Calculated properties

We ran HSE06 ΔSCF on r2SCAN+rVV10 geometries on a C atom (in CHF2; bonded to H and 2 F, and to O of the surface) of reacted CF2 (turned into CHF2 (with H from the slab, on O)) on (2×1)-reconstructed Si(100) surface with one Si–OH and one Si–H per dimer, all Si–OH on the same side of the row (θ = 0.85 nm⁻²) (remark: other products may be lower; less sure, as electrons probably drifted into a level that the hole pulls down) and found that its C 1s XPS binding energy referred to the vacuum level of the surface before adsorption and calibrated to a single measured peak is 295.57 eV.

When a C atom (in a molecule with no bond to the surface; bonded to H, N and 2 C; one of 2 alike) of intact adsorbed SiH3(NiPr2) on am-SiO2 with a surface OH concentration of 4.1 per nm² (θ = 0.69 nm⁻²) is calculated with PBEsol ΔSCF on r2SCAN+rVV10 geometries (remark: its lab check passed, but had no case like this; one small patch, and a learned potential made the glass; the surface is metastable, as it has a lower form; at best metastable, as a reacted form is lower), the C 1s XPS binding energy referred to the vacuum level of the surface before adsorption and calibrated to a single measured peak is 291.52 eV.

We ran r2SCAN ΔSCF on r2SCAN+rVV10 geometries on a C atom (bonded to O and Co, and to 3 Ru of the surface; one of 2 alike) of intact adsorbed CoCp(CO)2 on Ru(0001), with a quarter layer of O in hcp hollows (2×2) (coverage 0.99 per nm²) (remark: its lab check passed, but had no case like this) and found that its C 1s XPS peak position on a Fermi-referenced binding-energy scale calibrated with one measured line is 285.40 eV.

When a C atom (in C2H6B; bonded to 3 H and B, and to Ir of the surface) of reacted BMe3 (split into C2H6B (on Ir) and CH3 (on Ir)) on adsorbate-free Ir (111) facet (θ = 0.98 nm⁻²) is calculated with r2SCAN ΔSCF on r2SCAN+rVV10 geometries (remark: its lab check passed, but had no case like this; other products may be lower), the C 1s XPS peak position on a Fermi-referenced binding-energy scale calibrated with one measured line is 283.48 eV.

We ran r2SCAN ΔSCF on r2SCAN+rVV10 geometries on a C atom (in C2H2; bonded to H and C, and to O of the surface) of reacted C2H2 (turned into C2H3O (with OH from the slab, on Al)) on am-Al2O3 with a surface OH concentration of 7.2 per nm² (θ = 0.90 nm⁻²) (remark: one small patch, and a learned potential made the glass; the surface is metastable, as it has a lower form; other products may be lower) and found that its C 1s XPS binding energy referred to the vacuum level of the surface before adsorption and calibrated to a single measured peak is 290.97 eV.

We ran PBEsol ΔSCF on r2SCAN+rVV10 geometries on a C atom (bonded to H and 2 C) of gaseous (hexafluoroacetylacetonato)(vinyltrimethylsilane)copper (Cu(hfac)(vtms)) (isolated molecule) (remark: its lab check passed, but lacked some of these elements) and found that its vacuum-referenced C 1s core-level binding energy calibrated against one experimental peak is 290.74 eV and its XPS chemical shift of C 1s vs. C bonded to 4 H in CH4(g) is -0.10 eV.

We ran r2SCAN ΔSCF on r2SCAN+rVV10 geometries on a C atom (in C2H6N; bonded to 3 H and N; one of 2 alike) of the adsorbed product of the step Hf(NMe2)4 → Hf(NMe2)3* + NMe2* on adsorbate-free Rh (111) facet (θ = 1.01 nm⁻²) (remark: its lab check passed, but had no case like this; the product may have lower forms) and found that its C 1s XPS peak position on a Fermi-referenced binding-energy scale calibrated with one measured line is 285.17 eV.

When a C atom (in C9H24HfN3; bonded to 3 H and C; C-C 1.53 Å; one of 2 alike) of the adsorbed product of the step Hf(NEtMe)4 → Hf(NEtMe)3* + NEtMe* on bare monoclinic HfO2(-111) (coverage 0.76 per nm²) is calculated with PBEsol ΔSCF on r2SCAN+rVV10 geometries (remark: its lab check passed, but had no case like this; the product may have lower forms), the C 1s XPS binding energy referred to the vacuum level of the surface before adsorption and calibrated to a single measured peak is 290.28 eV.

When a C atom (in C6H6N; bonded to H and 2 C, and to Mo of the surface; C-C 1.43 to 1.45 Å, C-surface Mo 2.39 Å) of the adsorbed product of the step aniline → NHPh* + H* (aniline dissociates at a bond to H) on adsorbate-free Mo (110) facet (θ = 0.89 nm⁻²) is calculated with RPBE ΔSCF on r2SCAN+rVV10 geometries (remark: its lab check passed, but had no case like this; the product may have lower forms), the C 1s XPS peak position on a Fermi-referenced binding-energy scale calibrated with one measured line is 284.52 eV.

We ran HSE06 ΔSCF on r2SCAN+rVV10 geometries on a C atom (bonded to H and 2 C; one of 3 alike) of intact adsorbed pyridine on non-crystalline Si3N4 functionalized with NH2 at 4.3 groups/nm² and NH at 4.3 groups/nm² (θ = 0.86 nm⁻²) (remark: its lab check passed, but had no case like this; one small patch, and a learned potential made the glass; the surface is metastable, as it has a lower form; less sure, as electrons probably drifted into a level that the hole pulls down) and found that its C 1s XPS binding energy referred to the vacuum level of the surface before adsorption and calibrated to a single measured peak is 289.89 eV.

When a C atom (in CH5AlN; bonded to 3 H and Al) of the adsorbed product of the step N-AlMe2* + NH3 → N-AlMe(NH2)* + CH4 (earlier: AlMe3 monomer binds at N-H and loses Me as CH4) on AlN(10-10), with one NH2 on each top Al and one H on each top N (coverage 1.08 per nm²) is calculated with HSE06 ΔSCF on r2SCAN+rVV10 geometries (remark: its lab check passed, but had no case like this; the product may have lower forms), the C 1s XPS binding energy referred to the vacuum level of the surface before adsorption and calibrated to a single measured peak is 287.88 eV.